DFT results

With hybrid DFT (HSE06), we obtain for tetragonal CuHg2GaSe4 in I-42m a net moment of 0.00 μB per atom.
Calculations on orthorhombic Zr2TiN3 in Immm with DFT (r2SCAN) yield a net moment of 0.00 μB per atom.